compound	symmetry	theory	wavenumber of the lowest-lying optical phonon at the Brillouin zone centre (negative if imaginary) [cm-1]
La2Ni2Ga	P4/mbm	PET-OMat-S (machine-learned potential)	30.94